[GGA-PBEsol] Fe2Ir5Ni2, (001) surface slab, ≈11-Å-thick layer with the outermost Fe substituted by Cu, indices in the ordered crystal's lattice basis: N(E) within ~0.2 eV of E_F = 1.205 states/eV per atom, near-E_F spin polarization = 0.71 %, largest local spin magnetic moment μ_spin = 2.458 μ_B